DFT-r2SCAN predicts that a substitutional strontium impurity at the hafnium site complexed with a substitutional nitrogen impurity at the oxygen site (Sr_Hf–N_O) in o-hafnium(IV) oxide (Pca2_1) (global-minimum configuration found for each charge state) (remark: not checked against measurements) has a transition level above valence band (0/-1) of 1.42 eV, a pressure coefficient of the transition level's height above the valence band (0/-1) of -14 meV/GPa and a pressure coefficient of the transition level's depth below the conduction band (0/-1) of 25 meV/GPa.